First-principles data

sodium strontium antimonide (NaSrSb) [Pnma] by r2SCAN -> density ρ 4.01 g/cm3, formation energy with respect to competing phases 7 meV atom⁻¹, atomization energy per atom 2.83 eV per atom
WMoB [Cmcm], (150) surface by r2SCAN -> γ_surf 3.1 J m-2
neodymium rhenium oxide (Nd2ReO5) [I4/m] by r2SCAN -> density ρ 8.00 g/cm3, formation energy with respect to competing phases -36 meV atom⁻¹
rubidium sodium palladium hydride (RbNaPdH2) [P4/nmm] by HSE06 -> theoretical minimum direct band gap 1.66 eV, density ρ 3.67 g/cm3, formation energy with respect to competing phases 49 meV atom⁻¹
silver bismuth iodide (AgBiI4) [P2/m] by a fit to the RPA's screening (on r2SCAN's bands) -> reciprocal screening length 1.17 Å⁻¹
VKHCl2 [Cmcm] by r2SCAN+rVV10 -> E_form -1.5 eV per atom
K2FeAuI6 [P21/c] by r2SCAN+rVV10 -> magnetic moment per atom 0.0 μ_B/atom
SrCrO4 [I41/a] by r2SCAN -> magnetic moment per atom 0.0 μ_B/atom